Calculated properties

Q: What does dielectric-dependent range-separated hybrid r2SCAN give for Ga on In's site in free-standing monolayer InSe?
A: The favoured charge state q for EF in the middle of the gap is 0.00 e and the only stable charge state q is 0.00 e.

Q: What does rev-vdW-DF2 give for Nb on W's site in free-standing monolayer 2H-WSe2?
A: The favoured charge state q for EF in the middle of the gap is -1 e.

Task: estimate the HSE result for O on Cl's site in free-standing monolayer BiOCl.
Answer: favoured charge state q for EF in the middle of the gap -1 e, highest stable charge state 2 e and minimum stable charge state -1 e

Q: What does rev-vdW-DF2 give for free-standing hexagonal BN monolayer with one N atom replaced by Bi?
A: The favoured charge state q for EF in the middle of the gap is 0.00 e.

Q: What does rev-vdW-DF2 give for Hf on W's site beside a vacancy of S in free-standing monolayer 2H-WS2?
A: The favoured charge state q for EF in the middle of the gap is -1 e.

Q: What does dielectric-dependent range-separated hybrid r2SCAN give for phosphorus atom replacing selenium in a free-standing 1T-HfSe2 monolayer?
A: The favoured charge state q for EF in the middle of the gap is -1 e, the highest stable charge state is 1 e and the minimum stable charge state is -1 e.

Task: estimate the rev-vdW-DF2 result for an adatom of Bi on free-standing monolayer 2H-MoS2.
Answer: favoured charge state q for EF in the middle of the gap 0.00 e

Task: estimate the rev-vdW-DF2 result for a vacancy of P beside a vacancy of P across the layer in free-standing monolayer phosphorene.
Answer: favoured charge state q for EF in the middle of the gap 0.00 e